Q: What does r2SCAN+U give for CuRhTeO6 [#15]?
A: The mean Bader charge (Cu) is 1.34 e, the mean Bader charge (Rh) is 1.64 e, the mean Bader charge (Te) is 3.33 e and the mean Bader charge (O) is -1.05 e.

Q: What does DFT (r2SCAN) give for La2Ir3CuAs4 [P-4m2]?
A: The mean Bader charge (La) is 1.61 e, the mean Bader charge (Ir) is -0.81 e, the mean Bader charge (Cu) is 0.13 e and the mean Bader charge (As) is -0.23 e.

Task: estimate the DFT (r2SCAN) result for BaMnSi2S6 [#15].
Answer: mean Bader charge (Ba) 1.53 e, mean Bader charge (Mn) 1.31 e, mean Bader charge (Si) 2.66 e and mean Bader charge (S) -1.36 e

Task: estimate the DFT (r2SCAN) result for the yttrium cobalt carbide YCo3C [#221].
Answer: mean Bader charge (Y) 1.58 e, mean Bader charge (Co) -0.06 e and mean Bader charge (C) -1.38 e

Q: What does DFT (r2SCAN) give for CuGeP2 [I-42d]?
A: The mean Bader charge (Cu) is 0.29 e, the mean Bader charge (Ge) is 0.70 e and the mean Bader charge (P) is -0.50 e.

Q: What does DFT (r2SCAN) give for the yttrium scandium selenide Y3ScSe4 [#65]?
A: The mean Bader charge (Y) is 1.69 e, the mean Bader charge (Sc) is 1.56 e and the mean Bader charge (Se) is -1.65 e.

Q: What does DFT (r2SCAN) give for intermetallic LaSc5Al4 [#123]?
A: The mean Bader charge (La) is -0.16 e, the mean Bader charge (Sc) is 1.16 e and the mean Bader charge (Al) is -1.41 e.

Task: estimate the r2SCAN+rVV10 result for the lanthanum iridium sulfide La4IrS3 [#139].
Answer: mean Bader charge (La) 1.59 e, mean Bader charge (Ir) -1.96 e and mean Bader charge (S) -1.47 e

Q: What does DFT (r2SCAN) give for intermetallic Ti6TaSn [#38]?
A: The mean Bader charge (Ti) is 0.62 e, the mean Bader charge (Ta) is -2.04 e and the mean Bader charge (Sn) is -1.70 e.

Task: estimate the DFT (r2SCAN) result for intermetallic Ag2AuIn [#119].
Answer: mean Bader charge (Ag) -0.01 e, mean Bader charge (Au) -0.61 e and mean Bader charge (In) 0.63 e

Task: estimate the DFT (r2SCAN) result for intermetallic ScMg2Al [#63].
Answer: mean Bader charge (Sc) 1.17 e and mean Bader charge (Al) -3.15 e

Q: What does DFT (r2SCAN) give for VMnFe2 [P4/mmm]?
A: The mean Bader charge (V) is 0.82 e, the mean Bader charge (Mn) is 0.13 e and the mean Bader charge (Fe) is -0.48 e.